Relaxed structures from a DFT study of these cases:
- N on O's site with added F near the interface of amorphous HfO2 on amorphous In2O3
- N on O's site near the interface of amorphous HfO2 on amorphous In2O3

They can include metastable forms and reference structures, such as a clean host or a free molecule. Learned potentials proposed many of the starting structures, and made any amorphous part.

A periodic cell (FHf40In52NO157, charge +3, net moment 1 μB), relaxed in r2SCAN:
251
Lattice="11 0 0 0 11 0 0 0 26.2338" pbc="T T T"
O 7.791 3.659 0
O 10.901 9.5 0.045
Hf 5.677 5.422 0.347
O 9.536 7.194 0.343
Hf 7.735 8.148 0.264
O 5.824 9.448 0.289
O 10.983 4.563 0.437
O 3.964 6.387 0.481
In 9.812 0.228 0.625
O 1.064 0.827 0.564
In 1.835 5.667 0.575
O 7.713 0.888 0.725
O 2.728 3.674 0.991
O 2.799 9.667 1.131
In 5.713 0.322 1.401
In 0.769 2.888 1.403
In 4.284 8.236 1.369
O 3.771 1.265 1.586
O 6.563 7.121 1.636
O 8.664 9.39 1.688
O 9.911 1.975 1.874
In 10.758 8.328 1.921
In 7.926 2.828 2.035
O 5.58 4.568 2.123
O 1.568 7.247 2.064
In 2.133 0.145 2.457
O 6.09 1.997 2.634
In 4.177 3.051 2.697
O 1.027 4.751 2.893
O 8.215 4.642 3.144
O 0.22 10.17 3.099
O 5.627 10.142 3.237
O 1.372 1.94 3.291
In 6.431 5.954 3.443
O 4.302 7.445 3.367
In 7.499 9.167 3.35
In 10.149 5.317 3.559
O 10.029 7.427 3.721
In 2.371 6.417 3.78
In 10.304 1.383 3.895
O 8.268 1.896 4.039
O 3.492 4.509 4.184
In 6.335 0.921 4.523
O 7.15 7.558 4.514
O 2.711 10.52 4.473
O 4.317 1.989 4.617
O 10.425 3.404 4.748
In 1.571 3.587 4.653
In 4.262 9.02 4.8
O 7.88 10.386 4.968
In 0.841 9.573 5.066
In 8.259 3.594 5.322
O 2.275 8.01 5.281
O 6.357 5.011 5.364
O 1.271 5.57 5.565
In 8.977 7.498 5.62
O 10.709 0.427 5.688
O 9.197 5.47 5.653
In 4.769 3.705 5.799
In 3.201 0.85 6.079
O 6.681 2.428 6.111
O 5.137 10.702 6.114
O 1.816 2.531 6.446
O 10.392 8.843 6.475
O 4.636 7.915 6.621
In 9.001 10.51 6.654
In 10.726 4.862 6.935
In 6.043 6.362 6.978
In 2.61 6.67 6.981
O 7.588 7.906 7.149
O 4.202 5.19 7.305
O 4.216 2.306 7.399
O 9.648 3.031 7.409
In 0.3 1.506 7.498
O 1.89 10.814 7.501
In 6.026 1.333 7.714
In 5.774 9.348 7.779
O 1.507 4.922 8.111
O 7.435 10.774 8.07
O 10.043 6.464 8.236
O 10.141 10.975 8.421
In 2.886 3.485 8.461
O 7.257 5.217 8.512
In 0.294 9.115 8.536
O 1.711 7.6 8.616
O 4.735 10.949 8.897
In 8.219 7.139 9.047
O 6.039 7.792 9.15
In 8.601 3.448 9.218
O 1.455 2.035 9.319
O 6.652 2.464 9.395
In 2.669 0.214 9.467
In 0.588 5.984 9.635
O 9.426 8.778 9.799
O 10.259 4.332 10.031
In 5.894 4.616 9.963
In 8.619 10.771 10.007
O 4.082 3.676 10.163
O 1.303 9.89 10.302
In 5.585 1.026 10.639
O 9.226 1.753 10.586
O 6.652 10.187 10.863
In 0.284 2.751 10.984
O 3.639 0.897 11.209
O 1.55 4.677 11.246
O 5.067 6.128 11.218
In 5.817 8.131 11.161
O 7.489 4.308 11.331
O 0.275 7.112 11.365
O 7.712 7.156 11.406
In 3.51 4.911 11.812
In 9.455 8.176 11.882
In 1.534 8.76 11.96
In 8.237 2.63 12.323
O 8.825 10.207 12.274
O 6.469 1.491 12.473
O 1.092 1.813 12.726
O 10.128 3.593 12.737
In 0.127 5.375 12.72
In 3.161 1.827 12.941
O 3.268 7.778 12.859
In 7.452 5.675 12.951
O 5.631 8.939 13.126
F 2.409 10.31 13.077
In 6.909 10.574 13.113
O 4.271 3.597 13.235
N 2.802 6.576 13.253
O 10.925 8.864 13.308
O 9.453 6.57 13.51
O 1.592 6.718 13.787
O 9.193 1.592 13.937
In 10.035 10.667 13.908
O 5.613 6.071 14.085
O 7.245 3.816 14.174
O 1.353 4.189 14.159
Hf 0.144 2.624 14.475
Hf 4.814 7.945 14.71
O 3.696 1.03 14.758
Hf 5.284 4.19 14.925
O 0.435 0.574 15.123
Hf 10.331 7.661 15.12
O 6.997 0.353 15.171
O 9.031 9.255 15.172
In 2.199 10.542 15.151
O 9.698 3.665 15.493
Hf 8.022 2.371 15.555
Hf 2.082 5.415 15.638
O 1.052 8.697 15.647
O 6.372 8.23 15.788
O 3.963 9.582 15.797
O 3.514 3.944 15.891
O 0.121 5.928 15.93
O 3.322 7.046 15.96
Hf 5.063 0.599 16.2
O 5.963 2.574 16.206
O 8.828 6.668 16.323
O 9.236 1.047 16.512
O 1.044 2.534 16.481
O 5.952 5.327 16.674
Hf 8.24 10.31 16.757
Hf 9.595 4.893 17.086
Hf 7.05 7.068 17.2
Hf 2.332 8.45 17.205
Hf 0.156 0.811 17.432
O 8.159 3.352 17.373
O 6.13 10.405 17.425
O 1.844 10.502 17.448
O 10.241 9.959 17.516
O 2.009 5.084 17.577
O 3.888 1.186 17.692
Hf 2.665 3.094 17.7
O 8.171 8.607 18.034
Hf 6.426 4.027 18.101
O 0.795 7.511 18.143
O 4.511 3.547 18.523
O 7.78 5.579 18.496
O 10.711 4.513 18.695
O 8.092 10.974 18.787
O 1.57 1.621 18.893
O 6.025 7.687 19.024
Hf 10.188 8.565 19.02
O 3.169 9.043 18.979
O 10.153 1.605 19.062
Hf 6.613 9.68 19.223
Hf 3.024 0.123 19.308
Hf 1.327 5.839 19.428
O 2.207 3.835 19.677
O 3.214 6.37 19.695
O 9.073 7.255 20.048
Hf 0.262 2.986 20.111
O 4.92 10.392 20.119
O 6.167 4.489 20.197
Hf 7.219 6.392 20.412
O 10.416 9.994 20.353
Hf 8.947 0.698 20.451
Hf 4.179 3.633 20.527
Hf 4.022 7.903 20.503
O 0.503 7.576 20.605
O 3.849 1.639 20.665
O 7.179 1.843 20.676
O 0.345 4.95 21.149
O 7.259 10.22 21.115
O 1.979 10.762 21.129
O 9.607 2.533 21.362
O 8.538 5.115 21.362
O 5.543 7.037 21.438
Hf 5.68 0.739 21.634
Hf 0.871 9.191 21.823
O 1.143 2.481 21.94
Hf 7.464 3.517 21.89
Hf 9.965 6.548 21.908
O 3.258 4.696 21.952
O 2.783 8.175 22.02
O 7.88 7.541 22.16
O 5.375 2.832 22.253
O 9.301 0.183 22.431
O 10.048 8.556 22.711
Hf 2.483 1.08 22.806
O 4.244 10.944 22.771
Hf 8.121 9.579 22.936
Hf 1.387 4.436 22.997
O 6.42 4.931 23.047
O 0.793 6.487 23.1
Hf 10.254 1.803 23.299
Hf 6.393 6.929 23.441
O 6.784 0.41 23.517
O 8.239 2.909 23.605
Hf 4.454 4.405 23.604
O 0.812 0.553 23.719
O 6.188 8.941 23.651
O 2.986 2.827 23.803
O 4.499 6.479 23.857
O 1.186 9.037 23.878
O 10.839 3.651 24
O 9.406 6.263 23.982
Hf 2.599 7.309 24.003
O 2.527 5.214 24.505
Hf 5.004 10.322 24.582
Hf 10.484 7.893 24.764
O 3.111 0.454 24.876
O 3.538 8.913 24.945
O 8.601 9.043 24.858
O 9.37 1.176 25.037
Hf 7.418 1.797 25.116
In 9.434 4.664 25.314
O 6.902 6.585 25.395
O 5.042 3.869 25.471
O 5.475 1.126 25.604
O 1.28 7.318 25.617
Hf 1.807 10.1 25.605
In 3.56 2.258 25.871

A periodic cell (FHf40In52NO157, charge +1, net moment 1 μB), relaxed in r2SCAN:
251
Lattice="11 0 0 0 11 0 0 0 26.2338" pbc="T T T"
Hf 5.481 5.55 0.248
Hf 7.734 8.157 0.199
O 5.859 9.498 0.216
O 9.541 7.191 0.286
O 10.96 4.589 0.387
O 1.078 0.857 0.515
O 3.813 6.528 0.531
In 9.841 0.228 0.612
O 7.74 0.869 0.713
In 1.749 5.738 0.695
O 2.709 3.713 0.955
O 2.812 9.718 1.08
In 5.729 0.381 1.339
In 0.76 2.908 1.327
In 4.335 8.348 1.436
O 3.785 1.313 1.544
O 6.45 7.285 1.641
O 8.662 9.377 1.648
O 9.903 2.008 1.828
In 10.698 8.386 1.899
In 7.928 2.888 1.988
O 5.542 4.674 2.028
O 1.496 7.362 2.12
In 2.126 0.191 2.401
O 6.09 2.068 2.585
In 4.174 3.125 2.638
O 1.006 4.854 2.837
O 8.205 4.733 3.036
O 0.176 10.262 3.04
O 1.37 2.011 3.229
O 5.589 10.189 3.157
In 7.44 9.181 3.285
In 6.438 5.978 3.407
O 4.235 7.535 3.415
In 10.117 5.391 3.552
O 9.963 7.502 3.715
In 10.29 1.468 3.847
In 2.339 6.519 3.813
O 8.246 2 4.035
O 3.482 4.564 4.132
O 2.669 10.596 4.429
In 6.316 0.981 4.5
O 7.103 7.601 4.491
O 4.326 2.046 4.582
In 1.552 3.669 4.594
O 10.41 3.48 4.683
In 4.213 9.094 4.845
O 7.841 10.439 4.891
In 0.781 9.67 5.017
O 2.204 8.12 5.321
In 8.263 3.63 5.404
O 6.369 5.046 5.369
O 1.257 5.644 5.54
O 10.68 0.525 5.64
O 9.193 5.534 5.631
In 8.904 7.562 5.624
In 4.756 3.752 5.769
In 3.173 0.933 6.041
O 6.665 2.427 6.144
O 5.08 10.731 6.1
O 1.804 2.627 6.378
O 10.317 8.947 6.427
O 4.584 7.946 6.636
In 8.941 10.635 6.593
In 10.726 4.981 6.955
In 2.588 6.782 7.009
In 5.984 6.365 7.076
O 4.144 5.228 7.214
O 7.52 7.917 7.176
O 4.176 2.366 7.421
O 9.604 3.155 7.374
In 0.296 1.638 7.466
O 1.863 10.944 7.459
In 5.977 1.39 7.788
In 5.721 9.352 7.841
O 7.382 10.805 8.043
O 1.523 5.072 8.105
O 10.053 6.532 8.242
O 10.078 0.145 8.318
In 2.929 3.648 8.489
In 0.252 9.249 8.457
O 7.245 5.216 8.565
O 1.697 7.748 8.651
O 4.715 10.951 8.938
In 8.222 7.192 9.063
O 5.867 7.699 9.146
O 1.455 2.219 9.285
In 8.631 3.524 9.277
In 2.654 0.391 9.426
O 6.597 2.474 9.498
In 0.623 6.079 9.683
O 9.475 8.875 9.68
O 10.375 4.395 9.97
In 8.659 10.86 9.956
O 3.983 4.274 10.143
In 5.969 4.6 10.128
O 1.15 10.179 10.178
O 9.272 1.871 10.585
In 5.635 0.91 10.755
O 6.709 10.098 10.851
O 3.655 1.31 11.045
In 0.306 2.901 11.041
O 7.81 7.266 11.186
In 5.735 8.123 11.193
O 7.711 4.329 11.302
O 0.273 7.198 11.377
O 1.631 4.903 11.499
In 1.601 8.832 11.625
O 5.531 5.982 11.734
In 9.509 8.281 11.843
N 3.564 8.154 11.953
O 9.064 10.35 12.037
In 3.614 5.154 12.091
In 8.286 2.671 12.41
O 6.684 1.318 12.479
O 0.98 1.78 12.706
F 2.372 10.561 12.743
O 10.195 3.742 12.844
In 7.55 5.852 12.809
In 3.092 1.944 12.911
In 0.171 5.57 12.946
O 4.451 3.499 13.141
O 6.005 8.719 13.245
In 7.2 10.402 13.173
O 3.447 8.266 13.286
O 0.18 8.979 13.268
O 9.402 6.799 13.436
In 10.354 10.874 13.574
O 9.278 1.617 13.98
O 7.261 3.646 14.205
O 1.559 4.069 14.236
O 4 5.87 14.192
Hf 0.201 2.681 14.531
O 3.707 1.026 14.64
O 6.492 6.208 14.605
O 8.899 9.443 14.613
Hf 5.349 4.25 14.841
O 0.773 6.459 14.761
Hf 4.905 7.853 14.768
In 2.373 10.382 14.815
O 6.97 0.359 15.132
O 0.608 0.555 15.102
Hf 10.49 8.017 15.122
Hf 2.427 5.491 15.533
Hf 8.014 2.217 15.597
O 9.739 3.61 15.642
O 1.316 8.822 15.643
O 4.132 9.657 15.729
O 6.511 8.467 15.881
O 3.607 3.824 15.954
Hf 5.026 0.588 16.153
O 5.962 2.567 16.237
O 9.25 6.46 16.249
O 3.443 7.169 16.313
O 9.217 0.793 16.535
Hf 8.129 10.023 16.484
O 0.96 2.45 16.571
Hf 7.273 6.78 16.571
O 5.804 5.284 16.74
O 10.081 9.237 16.858
Hf 9.473 4.666 17.299
Hf 0.173 0.767 17.356
O 1.789 5.033 17.392
Hf 2.283 8.429 17.384
O 8.117 3.165 17.483
O 6.303 10.662 17.471
O 3.727 1.069 17.591
Hf 2.629 3.084 17.646
O 1.582 10.36 17.802
O 7.928 8.296 17.864
Hf 6.321 3.915 18.035
O 0.699 7.428 18.102
O 7.746 5.54 18.297
O 4.473 3.353 18.548
O 10.681 4.396 18.793
Hf 9.963 8.572 18.828
O 8.547 10.357 18.765
O 1.566 1.621 18.917
O 10.152 1.517 19.005
O 3.23 8.989 19.138
Hf 6.631 9.623 19.123
Hf 2.99 0.092 19.342
Hf 1.271 5.776 19.388
O 5.884 7.78 19.36
O 2.197 3.844 19.631
O 3.199 6.251 19.563
O 9.134 7.133 19.921
O 5.012 10.637 19.915
Hf 0.305 2.871 20.121
O 6.175 4.434 20.095
Hf 7.196 6.366 20.245
O 10.543 9.862 20.244
Hf 9.002 0.557 20.394
Hf 4.152 3.601 20.519
Hf 4.079 7.642 20.52
O 7.252 1.754 20.554
O 0.573 7.388 20.633
O 3.722 1.637 20.764
O 7.262 10.192 21.024
O 0.351 4.867 21.172
O 1.986 10.685 21.179
O 9.639 2.434 21.312
O 8.487 5.082 21.295
Hf 5.686 0.718 21.529
O 5.524 6.634 21.538
Hf 0.902 9.051 21.736
Hf 7.5 3.436 21.811
Hf 9.959 6.483 21.839
O 3.263 4.684 21.948
O 1.146 2.412 21.969
O 7.85 7.551 21.977
O 5.429 2.79 22.139
O 2.835 8.002 22.062
O 9.374 0.079 22.346
O 10.057 8.48 22.632
O 4.301 10.867 22.698
Hf 2.534 1.015 22.787
Hf 8.099 9.519 22.863
Hf 1.379 4.4 23.007
O 6.515 4.74 23.178
O 0.664 6.4 23.214
Hf 10.286 1.725 23.26
Hf 6.581 6.755 23.404
O 6.827 0.282 23.461
O 8.279 2.742 23.488
Hf 4.491 4.37 23.591
O 6.213 8.788 23.626
O 0.869 0.524 23.784
O 3.033 2.791 23.776
O 1.196 8.972 23.824
O 9.199 6.254 23.889
O 10.818 3.592 23.988
Hf 2.67 7.264 24.044
O 4.663 6.386 24.071
O 2.569 5.194 24.45
Hf 5.069 10.265 24.517
Hf 10.501 7.837 24.694
O 3.184 0.416 24.829
O 8.617 8.994 24.782
O 3.557 8.895 24.904
O 9.397 1.058 24.981
Hf 7.473 1.732 25.067
In 9.418 4.671 25.251
O 5.516 1.125 25.52
O 4.993 3.876 25.5
O 6.945 6.529 25.452
Hf 1.811 10.094 25.518
O 1.288 7.307 25.608
In 3.557 2.246 25.837
O 7.886 3.535 26.131
O 10.913 9.499 26.222

A periodic cell (FHf40In52NO157), relaxed in r2SCAN:
251
Lattice="11 0 0 0 11 0 0 0 26.2338" pbc="T T T"
Hf 7.717 8.157 0.206
O 5.847 9.501 0.212
Hf 5.463 5.57 0.259
O 9.529 7.202 0.296
O 10.953 4.582 0.374
O 1.067 0.866 0.503
O 3.792 6.543 0.536
In 9.834 0.23 0.619
O 7.735 0.853 0.703
In 1.731 5.744 0.731
O 2.697 3.72 0.958
O 2.807 9.738 1.073
In 5.722 0.389 1.341
In 0.743 2.907 1.316
O 3.777 1.326 1.55
In 4.319 8.36 1.459
O 6.413 7.283 1.63
O 8.647 9.374 1.656
O 9.877 2.013 1.836
In 10.689 8.394 1.906
In 7.914 2.925 1.998
O 5.536 4.684 2.035
O 1.504 7.395 2.13
In 2.114 0.205 2.406
O 6.088 2.074 2.581
In 4.17 3.139 2.647
O 0.992 4.889 2.831
O 8.214 4.805 2.952
O 0.167 10.273 3.022
O 1.349 2.031 3.21
O 5.573 10.204 3.151
In 7.428 9.226 3.3
In 6.449 5.987 3.418
O 4.214 7.57 3.443
In 10.102 5.411 3.567
O 9.998 7.528 3.746
In 2.321 6.553 3.843
In 10.264 1.514 3.862
O 8.219 2.079 4.063
O 3.471 4.59 4.122
O 2.649 10.626 4.438
In 6.297 1.023 4.532
O 7.126 7.622 4.477
O 4.327 2.084 4.602
In 1.546 3.692 4.581
O 10.403 3.513 4.682
In 4.19 9.124 4.876
O 7.833 10.496 4.888
In 0.76 9.696 5.008
O 6.379 5.063 5.386
O 2.187 8.148 5.364
In 8.256 3.65 5.495
O 10.657 0.542 5.63
O 9.196 5.555 5.641
O 1.257 5.662 5.551
In 8.906 7.582 5.641
In 4.726 3.802 5.791
In 3.172 0.961 6.078
O 5.055 10.759 6.094
O 6.648 2.444 6.193
O 1.781 2.605 6.319
O 10.311 8.984 6.436
In 8.916 10.667 6.609
O 4.581 8.001 6.676
In 10.742 5.006 6.971
In 5.973 6.4 7.14
In 2.595 6.814 7.06
O 4.142 5.295 7.186
O 7.522 7.944 7.183
O 9.586 3.196 7.377
In 0.303 1.667 7.462
O 4.147 2.458 7.464
O 1.863 10.977 7.497
In 5.965 1.494 7.886
In 5.701 9.423 7.872
O 1.549 5.091 8.118
O 7.357 10.859 8.053
O 10.049 0.212 8.309
O 10.074 6.55 8.256
In 0.291 9.341 8.429
O 7.249 5.259 8.608
In 2.972 3.701 8.669
O 1.721 7.796 8.735
O 4.706 0.062 8.931
In 8.233 7.23 9.071
O 5.88 7.775 9.173
O 1.418 2.278 9.264
In 8.635 3.548 9.309
In 2.667 0.489 9.524
O 6.602 2.539 9.586
O 9.508 8.932 9.63
In 0.624 6.072 9.707
O 10.383 4.395 9.982
In 8.634 10.886 9.967
O 4.012 4.763 10.063
In 6.017 4.598 10.236
O 1.139 10.248 10.152
O 9.281 1.869 10.611
In 5.459 0.856 10.869
O 3.642 1.88 10.879
O 6.699 10.129 10.86
In 0.324 2.898 11.065
O 7.92 7.342 11.179
In 5.647 8.142 11.225
O 7.818 4.363 11.349
In 1.943 8.786 11.298
O 0.393 7.237 11.406
F 3.692 10.323 11.368
O 1.646 4.814 11.489
O 5.718 6.01 11.799
In 9.659 8.315 11.756
N 3.538 7.701 12.048
In 3.637 5.463 12.082
O 9.098 10.298 12.063
In 8.295 2.665 12.426
O 6.67 1.318 12.479
O 1.04 1.686 12.688
In 7.642 5.971 12.786
In 3.097 2.212 12.909
O 10.258 3.726 12.884
In 0.255 5.56 12.932
O 0.845 9.46 13.02
O 4.529 3.666 13.078
In 7.203 10.384 13.104
O 6.071 8.663 13.257
O 9.56 6.904 13.443
O 3.422 8.332 13.395
In 10.424 10.849 13.568
O 9.308 1.573 13.963
O 7.306 3.557 14.23
O 1.678 3.96 14.206
O 3.727 0.799 14.332
O 4.104 5.886 14.28
In 2.357 10.147 14.382
Hf 0.238 2.632 14.533
O 6.63 6.143 14.632
O 9.109 9.355 14.635
Hf 5.431 4.232 14.816
O 0.822 6.368 14.791
Hf 4.881 7.832 14.757
O 7.006 0.256 15.091
O 0.674 0.542 15.116
Hf 10.474 7.877 15.281
Hf 2.501 5.441 15.54
Hf 8.014 2.13 15.585
O 1.254 8.807 15.618
O 9.756 3.541 15.655
O 3.99 9.599 15.758
O 3.656 3.747 15.927
O 6.51 8.433 15.885
Hf 4.959 0.492 16.057
O 5.959 2.477 16.196
O 9.268 6.406 16.29
O 3.467 7.116 16.36
O 9.242 0.72 16.521
Hf 8.152 9.961 16.479
O 0.973 2.461 16.575
Hf 7.258 6.741 16.59
O 5.801 5.239 16.75
O 10.073 9.166 16.936
Hf 0.21 0.737 17.304
Hf 9.459 4.584 17.304
Hf 2.33 8.483 17.287
O 1.862 4.993 17.394
O 6.266 10.623 17.409
O 3.687 1.005 17.488
O 8.101 3.087 17.483
Hf 2.657 3.041 17.626
O 7.925 8.258 17.874
O 1.514 10.316 17.899
Hf 6.315 3.85 18.027
O 0.757 7.402 18.045
O 7.747 5.478 18.301
O 4.494 3.242 18.558
O 8.518 10.353 18.75
O 10.707 4.374 18.766
O 1.599 1.609 18.904
Hf 10.033 8.529 18.881
O 10.179 1.49 18.983
O 3.262 8.965 19.105
Hf 6.619 9.617 19.088
Hf 2.982 0.067 19.333
Hf 1.302 5.766 19.34
O 5.883 7.768 19.361
O 2.211 3.823 19.621
O 3.227 6.195 19.604
O 9.124 7.101 19.922
O 5.011 10.659 19.881
Hf 0.322 2.852 20.096
O 6.158 4.42 20.083
Hf 7.186 6.348 20.235
O 10.514 9.869 20.283
Hf 9.008 0.545 20.369
O 7.251 1.746 20.549
Hf 4.148 3.587 20.516
Hf 4.075 7.633 20.511
O 0.541 7.425 20.561
O 3.708 1.622 20.783
O 7.24 10.175 21.013
O 0.36 4.875 21.141
O 1.988 10.662 21.166
O 9.651 2.421 21.29
O 8.479 5.068 21.3
Hf 5.683 0.706 21.516
O 5.519 6.624 21.536
Hf 0.899 9.043 21.745
Hf 7.49 3.423 21.81
Hf 9.954 6.472 21.827
O 3.263 4.665 21.95
O 1.151 2.408 21.956
O 7.845 7.536 21.977
O 5.427 2.778 22.137
O 2.819 7.992 22.052
O 9.346 0.083 22.344
O 10.048 8.47 22.631
O 4.3 10.851 22.691
Hf 2.544 1.014 22.773
Hf 8.085 9.513 22.85
Hf 1.378 4.4 22.981
Hf 10.286 1.716 23.242
O 6.506 4.733 23.179
O 0.677 6.409 23.168
Hf 6.567 6.753 23.4
O 6.82 0.272 23.464
O 8.28 2.732 23.479
Hf 4.483 4.366 23.596
O 6.198 8.783 23.618
O 0.869 0.51 23.756
O 3.035 2.781 23.777
O 1.183 8.961 23.832
O 9.215 6.243 23.891
O 10.816 3.59 23.963
Hf 2.653 7.255 24.046
O 4.65 6.386 24.069
O 2.56 5.187 24.432
Hf 5.062 10.262 24.519
Hf 10.483 7.836 24.698
O 3.181 0.419 24.823
O 8.597 8.985 24.777
O 3.54 8.896 24.898
O 9.407 1.06 24.979
Hf 7.474 1.718 25.065
In 9.414 4.649 25.238
O 6.936 6.529 25.448
O 5.51 1.129 25.519
O 4.979 3.889 25.51
Hf 1.804 10.104 25.511
O 1.262 7.273 25.602
In 3.551 2.252 25.841
O 7.883 3.519 26.121
O 10.906 9.501 26.218

A periodic cell (FHf40In52NO157), relaxed in r2SCAN:
251
Lattice="11 0 0 0 11 0 0 0 26.2338" pbc="T T T"
Hf 5.466 5.573 0.247
Hf 7.728 8.158 0.211
O 5.849 9.505 0.224
O 9.536 7.205 0.304
O 10.946 4.585 0.385
O 1.078 0.868 0.504
O 3.792 6.539 0.535
In 9.837 0.232 0.612
O 7.74 0.861 0.706
In 1.734 5.741 0.728
O 2.704 3.716 0.956
O 2.81 9.74 1.077
In 5.729 0.391 1.345
In 0.753 2.906 1.313
In 4.318 8.357 1.442
O 3.788 1.326 1.552
O 6.418 7.282 1.621
O 8.66 9.384 1.658
O 9.896 2.007 1.832
In 10.707 8.408 1.91
In 7.929 2.911 1.983
O 5.537 4.693 2.028
O 1.516 7.4 2.126
In 2.127 0.208 2.406
O 6.097 2.084 2.577
In 4.181 3.146 2.64
O 1.014 4.889 2.818
O 8.215 4.778 2.977
O 0.185 10.282 3.047
O 1.367 2.033 3.213
O 5.601 10.226 3.176
In 7.458 9.241 3.313
In 6.458 6.001 3.4
O 4.232 7.581 3.432
In 10.117 5.409 3.535
O 10.012 7.521 3.73
In 2.336 6.563 3.832
In 10.288 1.497 3.859
O 8.243 2.054 4.038
O 3.484 4.604 4.127
O 2.682 10.635 4.437
In 6.314 1.027 4.519
O 7.153 7.623 4.465
O 4.335 2.097 4.59
In 1.564 3.695 4.574
O 10.424 3.513 4.662
In 4.221 9.136 4.865
O 7.862 10.502 4.903
In 0.802 9.718 5.037
In 8.269 3.651 5.432
O 6.375 5.095 5.371
O 2.216 8.154 5.358
O 1.261 5.672 5.527
O 10.689 0.554 5.646
O 9.198 5.549 5.605
In 8.951 7.582 5.628
In 4.745 3.823 5.779
In 3.193 0.976 6.067
O 5.084 10.782 6.102
O 6.658 2.477 6.154
O 1.796 2.627 6.337
O 10.348 8.988 6.442
In 8.956 10.667 6.619
O 4.607 8.024 6.666
In 10.731 4.968 6.925
In 2.597 6.811 7.039
In 6.012 6.44 7.088
O 7.567 7.975 7.145
O 4.17 5.311 7.23
O 9.572 3.156 7.325
O 4.178 2.465 7.42
In 0.339 1.661 7.489
O 1.896 10.959 7.48
In 5.991 1.502 7.835
In 5.729 9.451 7.861
O 7.393 10.891 8.042
O 1.543 5.063 8.06
O 10.068 6.554 8.18
O 10.099 0.204 8.335
In 0.285 9.289 8.458
In 2.966 3.695 8.585
O 7.266 5.277 8.59
O 1.714 7.739 8.723
O 4.755 0.11 8.941
In 8.265 7.251 9.047
O 5.973 7.778 9.122
In 8.596 3.51 9.247
O 1.507 2.227 9.298
In 2.692 0.385 9.504
O 6.595 2.569 9.553
In 0.58 6.004 9.645
O 9.479 8.952 9.631
O 10.355 4.322 9.849
In 8.667 10.926 9.974
O 4.042 4.371 10.189
In 6.018 4.731 10.209
O 1.207 10.134 10.18
O 9.263 1.91 10.621
In 5.585 0.994 10.841
O 6.749 10.212 10.845
F 3.9 9.23 10.858
In 0.333 2.952 11.069
O 3.593 1.28 11.209
O 7.893 7.377 11.203
In 5.808 8.251 11.154
O 1.592 4.781 11.348
O 0.173 7.184 11.254
In 1.874 8.578 11.312
O 7.743 4.438 11.387
O 5.56 6.186 11.738
In 9.624 8.381 11.801
In 3.599 5.343 12.101
O 9.086 10.359 12.074
O 6.737 1.383 12.496
In 8.341 2.756 12.451
O 0.967 1.709 12.709
N 2.526 7.139 12.664
In 7.651 6.01 12.813
O 10.291 3.865 12.892
In 0.432 5.72 12.932
In 3.05 2.172 13.028
O 0.771 9.447 13.012
O 4.53 3.611 13.083
In 7.198 10.435 13.144
O 5.897 8.799 13.219
O 9.584 6.968 13.463
O 3.218 8.121 13.544
In 10.422 10.9 13.577
O 9.322 1.637 13.979
O 1.752 3.954 14.135
O 7.313 3.585 14.264
O 3.686 0.726 14.386
O 4.169 5.828 14.367
In 2.3 10.074 14.414
Hf 0.223 2.709 14.522
O 6.63 6.187 14.613
O 9.052 9.399 14.631
Hf 5.422 4.202 14.845
Hf 4.851 7.794 14.753
O 0.686 6.223 15.008
O 6.982 0.285 15.113
O 0.67 0.56 15.131
Hf 10.428 7.849 15.287
Hf 8.012 2.148 15.611
Hf 2.5 5.434 15.562
O 1.208 8.757 15.632
O 9.742 3.563 15.679
O 3.95 9.574 15.808
O 3.638 3.709 15.934
O 6.489 8.448 15.86
Hf 4.936 0.461 16.084
O 5.957 2.477 16.228
O 9.2 6.418 16.306
O 3.46 7.104 16.382
O 9.235 0.724 16.529
Hf 8.134 9.966 16.48
O 0.974 2.502 16.564
Hf 7.218 6.761 16.607
O 5.803 5.226 16.744
O 10.028 9.133 16.93
Hf 0.212 0.769 17.289
Hf 9.445 4.611 17.317
Hf 2.322 8.481 17.292
O 1.92 4.998 17.436
O 6.253 10.612 17.427
O 3.688 1.002 17.521
O 8.104 3.097 17.511
Hf 2.656 3.04 17.646
O 7.881 8.266 17.887
O 1.498 10.324 17.879
Hf 6.314 3.851 18.044
O 0.749 7.405 18.08
O 7.722 5.488 18.321
O 4.491 3.253 18.574
O 10.715 4.389 18.764
O 8.517 10.35 18.759
O 1.586 1.612 18.901
Hf 10.025 8.534 18.883
O 10.171 1.501 18.986
O 3.228 8.96 19.123
Hf 6.615 9.612 19.102
Hf 2.967 0.062 19.339
Hf 1.307 5.77 19.359
O 5.867 7.766 19.374
O 3.234 6.186 19.64
O 2.204 3.815 19.651
O 9.123 7.104 19.924
O 4.994 10.642 19.896
Hf 0.313 2.86 20.1
O 6.153 4.421 20.104
Hf 7.179 6.352 20.246
O 10.516 9.869 20.286
Hf 9.006 0.548 20.367
O 7.244 1.746 20.549
Hf 4.14 3.591 20.529
Hf 4.071 7.639 20.528
O 0.544 7.418 20.593
O 3.705 1.621 20.788
O 7.234 10.178 21.023
O 0.352 4.875 21.156
O 1.982 10.667 21.177
O 9.642 2.428 21.294
O 8.476 5.072 21.305
Hf 5.676 0.705 21.516
O 5.517 6.632 21.556
Hf 7.488 3.424 21.809
Hf 9.954 6.474 21.833
Hf 0.896 9.045 21.755
O 1.141 2.405 21.964
O 3.261 4.67 21.968
O 7.848 7.543 21.981
O 5.423 2.775 22.148
O 2.819 7.994 22.074
O 9.348 0.085 22.343
O 10.049 8.474 22.641
O 4.3 10.849 22.697
Hf 2.542 1.014 22.778
Hf 8.088 9.517 22.856
Hf 1.377 4.401 22.993
Hf 10.286 1.718 23.241
O 6.508 4.732 23.184
O 0.669 6.405 23.191
Hf 6.578 6.751 23.408
O 6.821 0.272 23.469
O 8.28 2.734 23.481
Hf 4.487 4.364 23.603
O 6.204 8.781 23.632
O 0.869 0.509 23.765
O 3.031 2.782 23.783
O 1.185 8.96 23.842
O 9.207 6.246 23.894
O 10.817 3.586 23.976
O 4.662 6.379 24.097
Hf 2.658 7.254 24.059
O 2.56 5.187 24.446
Hf 5.066 10.263 24.522
Hf 10.487 7.834 24.703
O 3.185 0.418 24.825
O 8.604 8.99 24.785
O 3.546 8.894 24.911
O 9.405 1.058 24.976
Hf 7.474 1.718 25.06
In 9.414 4.65 25.237
O 5.513 1.127 25.522
O 4.986 3.88 25.514
O 6.952 6.527 25.453
Hf 1.807 10.106 25.513
O 1.265 7.279 25.612
In 3.555 2.248 25.842
O 7.886 3.52 26.12
O 10.912 9.505 26.227
